Formula & System & Functional & Remark & Result \\
\hline
amorphous GaZnO_x (Ga/Zn = 2/1) & Ga atom (bonded to 4 O; 3.66 Å from the defect) at an O vacancy (charge +2; the missing O was bonded to 3 Ga; nearest metals Ga at 2.7 Å, Ga at 2.7 Å, Ga at 3.3 Å, Zn at 3.3 Å and Ga at 3.3 Å) & r2SCAN & such values missed their lab check; a learned potential made the glass; the sign means little, as η is near 1 & quadrupole coupling C_Q of ⁷¹Ga -14.4 MHz; field-gradient asymmetry η 0.94 \\
the gas-phase dissociative ionization e⁻ + Co(CO)2(NO)(thf) → Co(CO)2(NO) + THF⁺ + 2 e⁻ & thf: tetrahydrofuran & B2GP-PLYP-D3(BJ)//ωB97X-D3(BJ) & not checked against measurements & thermochemical threshold energy at 0 K 10.15 eV \\